compound	space group	system	functional	remark	result
Sr2SnO4	Cmce	Zr substituting for Sr, 1 in 8	GGA-PBEsol	-	unit-cell parameter a 5.871 Å; length of lattice vector b 12.58 Å; length of lattice vector c 5.763 Å; mean dopant-site bond length (CN = 8) 2.431 Å; change in cell volume per atom 2.768 %
In3Al2N4As	No. 160	(11-20) slab, 5.3 Å thick	r2SCAN meta-GGA	-	ionization potential 5.06 eV
Y5NiPb3	No. 193	neutral Pb-on-Y antisite defect (Pb_Y) (8-fold site), 36 atoms/cell	HSE06 hybrid DFT	-	density of states within about 0.4 eV of the Fermi energy 0.475 states/eV per atom
Sc3Ir2Zn	No. 123	(101) slab, 9.1 Å thick	DFT-LDA	-	WF 3.88 eV
Ba2Au	No. 140	(100) slab, 11.8 Å thick	HSE06 hybrid DFT	doubtful: it includes the strain energy of another functional's geometry	surface energy 0.19 J m-2
Ti2WB2	No. 127	(100) slab, 6.0 Å thick	r2SCAN meta-GGA	-	surface energy 3.51 J m-2
Pd2Ni2AgIn5	P3m1	(11-20) surface, 4.4 Å film	HSE06 hybrid DFT	-	WF 4.32 eV
SrZnSn	No. 194	substitutional Al impurity at the Zn site (Al_Zn), on 1 of 8 sublattice sites	HSE06 hybrid DFT	-	density of states within about 0.4 eV of the Fermi energy 0.280 states/eV per atom
RhCo3	No. 221	(311) slab, 6.5 Å thick	GGA-PBEsol	-	mean nearest-neighbour (NN) spacing 2.392 Å; film thickness (nucleus to nucleus) 5.204 Å; smallest interatomic separation 2.314 Å
GeS	-	2D sheet	HSE06 hybrid DFT	doubtful	ionization potential 7.06 eV
Mg3NiPd2Ga3	P-62m	-	DFT-LDA	doubtful: it includes the strain energy of another functional's geometry	E_f -0.52 eV per atom
Ba3Sr2Nb4O15	No. 156	-	GGA-PBEsol	-	reciprocal of the direction-averaged inverse hole effective mass 1.463 m_e
MgHf2Pd9	No. 123	neutral Mg-on-Hf antisite defect (Mg_Hf), 24 atoms/cell	GGA-PBEsol	-	density of states within about 0.4 eV of the Fermi energy 0.699 states/eV per atom
Mg4Au3Ga	No. 123	-	GGA-PBEsol	-	density of states within about 0.2 eV of the Fermi energy 0.289 states/eV per atom; GH 30.44 GPa; Young's modulus (Voigt–Reuss–Hill average) 80.94 GPa; C11 99.53 GPa; C12 68.38 GPa; C13 70.16 GPa
Ge6SSeTe4	No. 6	substitutional Ga impurity at the Ge site (Ga_Ge) (next to 1 S and 5 Te), on 1 of 24 sublattice sites	HSE06 hybrid DFT	-	substitution energy -0.16 eV
MnHfAs2O8	No. 119	neutral As vacancy (V_As) (site 1 of 2), 36 atoms/cell	GGA-PBEsol	not the ground state	total spin magnetic moment of the cell 10 μB; largest on-site spin moment 3.982 μB
NaCl-type NpAs	-	(001) slab, 11.4 Å thick	DFT-LDA	doubtful: it includes the strain energy of another functional's geometry	surface energy 1.19 J m-2
Mg3Y3Pd2Au	No. 189	(10-10) slab, 19.3 Å thick	r²SCAN+SOC	-	surface energy 1.22 J m-2
MgIn2Se4	No. 121	substitutional S impurity at the Se site (S_Se), 12.5% S substitution	HSE06 hybrid DFT	-	calculated maximum bandgap in the neighbourhood of the Fermi energy 2.028 eV; calculated occupied-unoccupied gap 2.028 eV
BaTeI	Immm	(010) surface, 16.2 Å film	EV93	-	electron affinity (EA) 3.12 eV
TaNb2Mn3	No. 123	neutral Nb-on-Ta antisite defect (Nb_Ta), 24 atoms/cell	r2SCAN meta-GGA	-	density of states within about 0.4 eV of the Fermi energy 0.341 states/eV per atom
Fe3CoPt4	No. 123	(110) slab, 9.5 Å thick	GGA-PBEsol	-	density of states within about 0.2 eV of the Fermi energy 0.953 states/eV per atom; spin polarization around the Fermi energy -56.22 %; largest on-site spin moment 3.138 μB
TaVGe	No. 189	-	r2SCAN meta-GGA	-	density of states within about 0.4 eV of the Fermi energy 0.361 states/eV per atom; spin polarization around the Fermi energy -18.10 %; GH 107.0 GPa; Young's modulus (Voigt–Reuss–Hill average) 270.8 GPa; C11 326.9 GPa; C12 124.9 GPa
CaMnSb2	P4/nmm	neutral Mn-on-Sb antisite (4-fold site), 32-atom cell	r2SCAN meta-GGA	not the ground state	spin polarization around the Fermi energy -8.10 %; largest on-site spin moment 4.420 μB
BaPdIn	No. 12	(001) slab, 5.7 Å thick	HSE06 hybrid DFT	-	WF 2.11 eV
CrFeSb4	No. 10	(110) slab, 11.1 Å thick	GGA-PBEsol	-	calculated electronic band gap 0.00 eV
ordered Mg0.125Zn0.875O	No. 160	neutral O vacancy (V_O) (site 2 of 8), supercell size: 48 atoms, reference: pure elements	GGA-PBEsol	-	defect formation energy 3.77 eV
Pt5InBi	No. 123	substitutional Cd impurity at the Bi site (Cd_Bi), on 1 of 4 sublattice sites	optB88-vdW	-	density of states within about 0.4 eV of the Fermi energy 0.501 states/eV per atom
Co2B	No. 140	substitutional Ta impurity at the Co site (Ta_Co), on 1 of 16 sublattice sites	HSE12s	doubtful: the cell isn't fully relaxed	density of states within about 0.4 eV of the Fermi energy 0.188 states/eV per atom; spin polarization around the Fermi energy -0.71 %; total spin magnetic moment of the cell 29.34 μB; largest on-site spin moment 2.345 μB
Ge5Si2C9	No. 1	substitutional Sb impurity at the Ge site (Sb_Ge) (site 2 of 5), on 1 of 15 sublattice sites	r²SCAN+SOC	-	density of states within about 0.4 eV of the Fermi energy 0.152 states/eV per atom
hexagonal HfB2	-	-	HSE06 hybrid DFT	-	density of states within about 0.4 eV of the Fermi energy 0.082 states/eV per atom
CaCu2Zn2	I4/mmm	neutral Zn vacancy (5-fold site), 30-atom cell, from the pure elements	GGA-PBEsol	-	defect formation energy 0.81 eV